Task: estimate the MACE-MPA-0 (machine-learned potential) result for barium silicide (BaSi2) (P-3m1) (same cell size and shape as CaSi2).
Answer: lowest optical phonon at the zone centre (negative if imaginary) 185.4 cm⁻¹

Q: What does PBEsol give for Al2NP (P-4m2)?
A: The lowest optical phonon at the zone centre (negative if imaginary) is 210.2 cm⁻¹.

Q: What does r2SCAN give for L10 CuNi (P4/mmm)?
A: The lowest optical phonon at the zone centre (negative if imaginary) is 196.7 cm⁻¹.

Task: estimate the r2SCAN result for Zn2SeTe (R3m).
Answer: lowest optical phonon at the zone centre (negative if imaginary) 48.70 cm⁻¹